At the HSE06 + spin-orbit coupling level, negative charge carriers (e⁻) in Na$_{2}$MgAlF$_{7}$ weberite shows a Seebeck coefficient at 600 K (doping 1e+18 per cm³) of -512 μV/K, a Seebeck coefficient at 600 K (doping 1e+19 per cm³) of -315 μV/K and a Seebeck coefficient at 600 K (doping 1e+20 per cm³) of -137 μV/K. According to r2SCAN + spin-orbit coupling, holes in Sr(SCN)2 [C2/c] has a Seebeck coefficient at 600 K (doping 1e+18 per cm³) of 745 μV/K, a Seebeck coefficient at 600 K (doping 1e+19 per cm³) of 547 μV/K, a Seebeck coefficient at 600 K (doping 1e+20 per cm³) of 350 μV/K and a Seebeck coefficient at 600 K (doping 1e+21 per cm³) of 159 μV/K. At the HSE06 + spin-orbit coupling level, p-type transport in orthorhombic Ag$_{2}$MgGeS$_{4}$ [Pmn2$_{1}$, #31] shows a Seebeck coefficient at 600 K (doping 1e+18 per cm³) of 664 μV/K, a Seebeck coefficient at 600 K (doping 1e+19 per cm³) of 467 μV/K, a Seebeck coefficient at 600 K (doping 1e+20 per cm³) of 276 μV/K and a Seebeck coefficient at 600 K (doping 1e+21 per cm³) of 116 μV/K. At the HSE06 + spin-orbit coupling level, p-type transport in α-BBO shows a Seebeck coefficient at 600 K (doping 1e+18 per cm³) of 749 μV/K, a Seebeck coefficient at 600 K (doping 1e+19 per cm³) of 551 μV/K, a Seebeck coefficient at 600 K (doping 1e+20 per cm³) of 352 μV/K and a Seebeck coefficient at 600 K (doping 1e+21 per cm³) of 148 μV/K. At the r2SCAN + spin-orbit coupling level, p-type transport in cubic SrSnF$_{6}$ [Fm$\bar{3}$m, #225] (remark: The holes are so heavy that they may hop rather than move in bands, which the calculation assumes) shows a Seebeck coefficient at 600 K (doping 1e+18 per cm³) of 893 μV/K, a Seebeck coefficient at 600 K (doping 1e+19 per cm³) of 695 μV/K, a Seebeck coefficient at 600 K (doping 1e+20 per cm³) of 496 μV/K and a Seebeck coefficient at 600 K (doping 1e+21 per cm³) of 297 μV/K. According to HSE06 + spin-orbit coupling, holes in Zr2ON2 [P1] has a Seebeck coefficient at 600 K (doping 1e+18 per cm³) of 676 μV/K, a Seebeck coefficient at 600 K (doping 1e+19 per cm³) of 478 μV/K, a Seebeck coefficient at 600 K (doping 1e+20 per cm³) of 282 μV/K and a Seebeck coefficient at 600 K (doping 1e+21 per cm³) of 97 μV/K. According to r2SCAN + spin-orbit coupling, holes in CuZn2InSe4 [I-42m] (remark: The undoped crystal's own electrons and holes change the coefficient by 10 μV/K or more up to 10¹⁸ per cm³ at 600 K and up to 10¹⁹ at 900 K, and the second set's often at heavier doping and lower temperature too. Those values, of which some even have their sign reversed, hang on the gap, and on giving electrons and holes the same relaxation time. r2SCAN usually makes a gap too narrow. HSE06 gives these bands a gap of 1.37 eV) has a Seebeck coefficient at 600 K (doping 1e+18 per cm³) of 663 μV/K, a Seebeck coefficient at 600 K (doping 1e+19 per cm³) of 478 μV/K, a Seebeck coefficient at 600 K (doping 1e+20 per cm³) of 288 μV/K and a Seebeck coefficient at 600 K (doping 1e+21 per cm³) of 133 μV/K. At the HSE06 + spin-orbit coupling level, p-type transport in monoclinic NaCaSiO$_{3}$(OH) [P2$_{1}$, #4] (remark: The holes are so heavy that they may hop rather than move in bands, which the calculation assumes) shows a Seebeck coefficient at 600 K (doping 1e+18 per cm³) of 815 μV/K, a Seebeck coefficient at 600 K (doping 1e+19 per cm³) of 617 μV/K, a Seebeck coefficient at 600 K (doping 1e+20 per cm³) of 419 μV/K and a Seebeck coefficient at 600 K (doping 1e+21 per cm³) of 221 μV/K. According to r2SCAN + spin-orbit coupling, negative charge carriers (e⁻) in trigonal Ca$_{2}$MgO$_{3}$ [P$\bar{3}$m1, #164] has a Seebeck coefficient at 600 K (doping 1e+18 per cm³) of -649 μV/K, a Seebeck coefficient at 600 K (doping 1e+19 per cm³) of -451 μV/K, a Seebeck coefficient at 600 K (doping 1e+20 per cm³) of -258 μV/K and a Seebeck coefficient at 600 K (doping 1e+21 per cm³) of -97 μV/K. At the r2SCAN + spin-orbit coupling level, p-type transport in monoclinic Zn$_{2}$AlAsO$_{6}$ [C2/c, #15] shows a Seebeck coefficient at 600 K (doping 1e+18 per cm³) of 822 μV/K, a Seebeck coefficient at 600 K (doping 1e+19 per cm³) of 623 μV/K, a Seebeck coefficient at 600 K (doping 1e+20 per cm³) of 425 μV/K and a Seebeck coefficient at 600 K (doping 1e+21 per cm³) of 225 μV/K. According to HSE06 + spin-orbit coupling, negative charge carriers (e⁻) in tetragonal Tl$_{2}$HgSnSe$_{4}$ [I$\bar{4}$2m, #121] has a Seebeck coefficient at 600 K (doping 1e+18 per cm³) of -549 μV/K, a Seebeck coefficient at 600 K (doping 1e+19 per cm³) of -354 μV/K, a Seebeck coefficient at 600 K (doping 1e+20 per cm³) of -189 μV/K and a Seebeck coefficient at 600 K (doping 1e+21 per cm³) of -60 μV/K. According to HSE06 + spin-orbit coupling, electrons in Ba3Sc2WO9 [P-3m1] has a Seebeck coefficient at 600 K (doping 1e+18 per cm³) of -725 μV/K, a Seebeck coefficient at 600 K (doping 1e+19 per cm³) of -528 μV/K, a Seebeck coefficient at 600 K (doping 1e+20 per cm³) of -336 μV/K and a Seebeck coefficient at 600 K (doping 1e+21 per cm³) of -155 μV/K. According to r2SCAN + spin-orbit coupling, negative charge carriers (e⁻) in trigonal LaCuZnP$_{2}$ [P3m1, #156] (remark: The undoped crystal's own electrons and holes change the coefficient by 10 μV/K or more up to 10¹⁸ per cm³ at 300 K, up to 10¹⁹ at 600 K and up to 10²⁰ at 900 K, and the second set's often at heavier doping and lower temperature too. Those values hang on the gap, and on giving electrons and holes the same relaxation time. r2SCAN usually makes a gap too narrow. HSE06 gives these bands a gap of 0.48 eV) has a Seebeck coefficient at 600 K (doping 1e+18 per cm³) of -74 μV/K, a Seebeck coefficient at 600 K (doping 1e+19 per cm³) of -245 μV/K, a Seebeck coefficient at 600 K (doping 1e+20 per cm³) of -198 μV/K and a Seebeck coefficient at 600 K (doping 1e+21 per cm³) of -72 μV/K. According to r2SCAN + spin-orbit coupling, negative charge carriers (e⁻) in orthorhombic cesium tetrabromoaluminate [Pnma, #62] has a Seebeck coefficient at 600 K (doping 1e+18 per cm³) of -466 μV/K, a Seebeck coefficient at 600 K (doping 1e+19 per cm³) of -272 μV/K and a Seebeck coefficient at 600 K (doping 1e+20 per cm³) of -108 μV/K. According to HSE06 + spin-orbit coupling, p-type transport in monoclinic Au$_{2}$P$_{3}$ [C2/m, #12] has a Seebeck coefficient at 600 K (doping 1e+18 per cm³) of -14 μV/K, a Seebeck coefficient at 600 K (doping 1e+19 per cm³) of 12 μV/K, a Seebeck coefficient at 600 K (doping 1e+20 per cm³) of 117 μV/K and a Seebeck coefficient at 600 K (doping 1e+21 per cm³) of 45 μV/K. According to HSE06 + spin-orbit coupling, negative charge carriers (e⁻) in 15R-silicon carbide has a Seebeck coefficient at 600 K (doping 1e+18 per cm³) of -558 μV/K, a Seebeck coefficient at 600 K (doping 1e+19 per cm³) of -361 μV/K and a Seebeck coefficient at 600 K (doping 1e+21 per cm³) of -50 μV/K.